DFT results

Al solute at a Σ7 (111) twist boundary in fcc Cu, substituting for Cu 1.0 Å from the boundary plane, one solute atom per 1.16 nm² by r2SCAN meta-GGA (remark: this method missed its lab check) → solute binding energy relative to a substitutional site in bulk Cu, negative if bound -0.08 eV